Calculated properties

Compound	Space group	Functional	Remark	Result
Sc₂InYN₄	Cmmm, orthorhombic	HSE06 hybrid DFT	-	theoretical Eg 1.83 eV
SrFe2O6	P-31m	PBEsol+DMFT	not the ground state	max. long-lived d moment (PM state) 2.802 μ_B; largest equal-time local magnetic moment of any d shell 3.074 μ_B